Sr2CuO2Br [R-3m] by TASK → calculated electronic band gap 3.43 eV
BeCdHgS<sub>3</sub> [No. 8] by PBEsol+D3 → calculated electronic band gap 0.99 eV
Sc<sub>3</sub>Al<sub>2</sub>N<sub>5</sub> [No. 139] by HSE06 hybrid DFT → calculated electronic band gap 1.32 eV
Tl2Ga2AlAs5 [I-4m2] by HISS → calculated electronic band gap 0.68 eV